Computed values

LDA run on TlSe [I4/mcm], (101) surface, 10.3 Å film finished: surface energy = 0.44 J/m²
r²SCAN run on GaAl2As3 [P3m1], neutral gallium self-interstitial (Ga(i)), 24-atom supercell finished: largest shift of a host atom = 0.185 Å
r²SCAN run on LaAgSb2 [P4/nmm], neutral silver vacancy (V(Ag)), 32-atom supercell (remark: doubtful) finished: density of states within about 0.4 eV of the Fermi level = 0.337 states/eV per atom
r²SCAN run on Ta2W2CN3 [Cmm2], substitutional niobium impurity at the tungsten site (Nb(W)), 1 of 8 replaced finished: substitution energy = -2.17 eV
GGA-PBE run on SnScSbTe4, free-standing 2D crystal finished: electron affinity = 4.17 eV
r²SCAN run on Zr2CSn MAX phase, substitutional scandium impurity at the zirconium site (Sc(Zr)), 6.25% Sc doping finished: density of states within about 0.4 eV of the Fermi level = 0.362 states/eV per atom
revTPSS run on Ga2AlAsSb2(100) surface [Imm2], 8.6-Å-thick slab finished: electron affinity = 4.14 eV
HSE06@PBE run on InGa2Al2As5(010) surface [Cm], 6.2-Å-thick slab finished: electron affinity = 4.52 eV
LDA run on Sn3GeS6Se2 [C2/m] finished: mean distance from Sn to its 6 nearest neighbours = 2.581 Å, mean distance from Ge to its 6 nearest neighbours = 2.463 Å
RPBE run on SnGe2O6 [C2/c], V substituting for Sn, 1 in 4 finished: calculated widest gap near the Fermi level = 2.043 eV, calculated gap between filled and empty levels = 0.316 eV
GGA-PBEsol run on B1 ScS(110) surface, 7.3-Å-thick slab finished: density of states within about 0.2 eV of the Fermi level = 0.552 states/eV per atom
GGA-PBE run on Si3C2Ge(100) surface [I-4m2], 8.1-Å-thick slab (remark: doubtful: it includes the strain energy of another functional's geometry) finished: surface energy = 1.13 J/m²
r²SCAN run on Pt7PdGeSi7 [Pm], neutral platinum vacancy (V(Pt)) (site 1 of 7), 32-atom supercell finished: density of states within about 0.4 eV of the Fermi level = 0.242 states/eV per atom
GGA-PBEsol run on IrCuAl4 [I422] finished: volume = 15.0 Å³ per atom
r²SCAN run on HfWN2 [P-6m2], Cl substituting for N, 1 in 18 finished: density of states within about 0.4 eV of the Fermi level = 0.239 states/eV per atom
WC run on CdInAlO4(11-20) surface [R3m], 6.7-Å-thick slab (remark: doubtful: it includes the strain energy of another functional's geometry) finished: surface energy = 1.04 J/m²
GGA-PBEsol run on LuNi2B2C [I4/mmm], (100) surface, 5.2 Å film (remark: doubtful: it includes the strain energy of another functional's geometry) finished: surface energy = 2.77 J/m²
GGA-PBE run on Zr2Pt2SiGe3 [Pm] finished: density of states within about 0.4 eV of the Fermi level = 0.411 states/eV per atom, energy of mixing from ZrPtSi2 and ZrPtGe2 in the Pmn21 structure = 12.73 meV/atom
LDA run on WMo3Se8 [Pmm2], substitutional iron impurity at the molybdenum site (Fe(Mo)) (site 2 of 3), 1 of 6 replaced finished: net spin moment of the cell = 2 μB, largest spin moment on one atom = 1.751 μB
PBE+D3(BJ) run on Ti2N2ClBr [Pmm2], free-standing 2D crystal, 3-layer stack finished: cleavage energy = 0.30 J/m²
rSCAN run on AuAg, slab model of the (11-20) surface, ~7 Å thick, outermost Ag replaced by Pt (remark: doubtful) finished: density of states within about 0.2 eV of the Fermi level = 0.322 states/eV per atom
LDA run on 4H-Ag(0001) surface [P6_3/mmc], 16.5-Å-thick slab finished: surface energy = 1.15 J/m² [measured: Ag (Fm-3m): mean surface energy = 1.14 J/m²]
GGA-PBE run on TiTaC2(10-10) surface [R-3m], 3.6-Å-thick slab finished: calculated band gap = 0.00 eV
PBE+D4 run on NaAg2Cu3Cl6 [P31m] finished: mean electron mass = 0.25 electron masses